Computed values

- V_O with added H near the a-Al$_2$O$_3$/a-InGaZnO$_4$ interface, 6.6 Å into the amorphous InGaZnO4 from interface 2: HSE06 (remark: one site in one model; the passivant doesn't stay bonded at the defect) M$_{tot}$ (spin) for charge state +3 0.00 μB, closest-neighbor bond length of the H atom, to O, charge state +3 0.991 Å, IAO charge of the H atom, charge state +3 0.39 e
- V_O near the SiO$_2$/GaN interface on the polar faces of GaN, 0.7 Å into the amorphous SiO2 from interface 1, the Ga face, (0001), of GaN against SiO2, at a site bonded to 2 Ga + 1 Si: HSE06 (remark: one site in one model) M$_{tot}$ (spin) for charge state -2 0.00 μB, shortest Si–Ga separation across the vacancy, charge state -2 2.44 Å
- V_O with added H near the a-HfO$_2$/a-InGaZn$_4$O$_7$ interface, 1.0 Å into the amorphous HfO2 from interface 1: HSE06 (remark: one site in one model) M$_{tot}$ (spin) for charge state +1 0.00 μB, closest-neighbor bond length of the H atom, to Zn, charge state +1 1.546 Å, IAO charge of the H atom, charge state +1 -0.44 e
- H_i point defect near the interface of a-HfO$_2$ on a-In$_2$O$_3$, 5.4 Å into the amorphous HfO2 from interface 2, bonded to 1 O at charge +1, bonded to 2 Hf at charge -1: HSE06 (remark: one site in one model) M$_{tot}$ (spin) for charge state +1 0.00 μB, closest-neighbor bond length of the H atom, to O, charge state +1 0.974 Å, IAO charge of the H atom, charge state +1 0.36 e
- V_O near the interface of orthorhombic Hf$_{0.5}$Zr$_{0.5}$O$_2$ with its (100) face on amorphous SiO$_2$, 0.3 Å into the orthorhombic Hf0.5Zr0.5O2 from interface 2, at a site bonded to 1 Hf + 1 Si + 1 Zr: HSE06 (remark: one site in one model) M$_{tot}$ (spin) for charge state 0 0.00 μB, shortest Si–Hf separation across the vacancy, charge state 0 2.99 Å
- individual F atom on a suspended, defect-free single-layer h-BN membrane, at the transition state for passing through: HSE06-D3(BJ) on r2SCAN+rVV10 geometries (remark: bonds of the sheet break open) total magnetization 1 μB, computed gap between the highest occupied and lowest unoccupied states at Γ for a sheet supercell of 72 atoms 4.29 eV
- C vacancy near the interface of SiO2 on 4H-SiC(11-20), 3.8 Å into the 4H-SiC from interface 1, at a site bonded to 4 Si: HSE06 (remark: one site in one model) M$_{tot}$ (spin) for charge state -2 0.00 μB, d$_{min}$(Si–Si) across the vacancy, q = -2 2.43 Å
- Au on Mo's site in free-standing monolayer 2H-MoS2: HSE06 (remark: the spin is unsure; may be a broken-symmetry spin state; such sites, shapes and spins missed their lab check) μ$_{spin}$, net, at charge +1 0.0 μB, μ$_{spin}$, net, at charge -1 0.0 μB
- V atom in place of W in an isolated WSe$_2$ monolayer (2H polytype) with both in-plane lattice constants expanded by 2%: HSE06 (remark: such sites, shapes and spins missed their lab check) μ$_{spin}$, net, at charge +1 2 μB, nearest-neighbor V–Se distance in charge state +1 2.51 Å, Bader charge of the V atom in charge state +1 1.31 e, μ$_{spin}$, net, at charge 0 1 μB, nearest-neighbor V–Se distance in charge state 0 2.49 Å, Bader charge of the V atom in charge state 0 1.31 e
- Si dangling bond with two Si and one O back bonds near the interface of Si(001) with a Hf$_{0.5}$Zr$_{0.5}$O$_2$/SiO$_2$ stack, 0.6 Å into the Si from interface 1, the upper (001) face of Si against SiO2: HSE06 (remark: one site in one model) M$_{tot}$ (spin) for charge state -1 0.00 μB, closest-neighbor bond length of the Si atom, to O, charge state -1 1.74 Å, IAO charge of the Si atom, charge state -1 0.17 e
- Ti_S(inner) in freestanding 1L TiS$_3$: HSE06 (remark: the same atoms are lower as another defect; may be a broken-symmetry spin state; such sites, shapes and spins missed their lab check) μ$_{spin}$, net, at charge +1 1 μB
- an O dangling bond (backed by one Hf) near the interface of amorphous HfO2 on monolayer MoS2, 2.0 Å into the amorphous HfO2 from interface 1: HSE06+D3(BJ) (remark: one site in one model) M$_{tot}$ (spin) for charge state 0 1 μB, closest-neighbor bond length of the O atom, to Hf, charge state 0 2.052 Å, IAO charge of the O atom, charge state 0 -0.46 e, largest Hirshfeld-projected spin on any one atom, an O atom, charge state 0 0.78 μB
- V_O + 2 F near the a-Al$_2$O$_3$/a-SiO$_2$ interface, 1.2 Å into the amorphous Al2O3 from interface 1: HSE06 (remark: one site in one model) M$_{tot}$ (spin) for charge state 0 0.00 μB
- interstitial H near the interface of amorphous Al2O3 on amorphous In3GaZn2O8, 5.8 Å into the amorphous Al2O3 from interface 1, bonded to 1 O at charge +1, bonded to 2 Al at charge -1: HSE06 (remark: one site in one model; its depth differs with its charge) M$_{tot}$ (spin) for charge state +1 0.00 μB, closest-neighbor bond length of the H atom, to O, charge state +1 1.021 Å, IAO charge of the H atom, charge state +1 0.37 e
- Ge dangling bond with three Ge back-bonds in the near-interface region of Ge(001) covered by GeO$_2$, model 2, 2.3 Å into the Ge from interface 1: HSE06 (remark: one site in one model) M$_{tot}$ (spin) for charge state -1 0.00 μB, shortest bond length of the Ge atom, to Ge, charge state -1 2.459 Å, IAO charge of the Ge atom, charge state -1 -0.16 e
- an O vacancy with added 2 H near the interface of amorphous Al2O3 on amorphous InGaZn4O7, 0.4 Å into the amorphous Al2O3 from interface 2: HSE06 (remark: one site in one model) M$_{tot}$ (spin) for charge state 0 0.00 μB